First-principles data

crystal	symmetry	theory	modulus of rigidity (G) [GPa]	elastic modulus [GPa]
CdNpO4	Cmmm	r2SCAN	41	112
YbMgGe	P-62m	r2SCAN	47	111
LaMgGa	P-62m	r2SCAN	37	90
Ga2PdY	Cmcm	PBE	48.7	125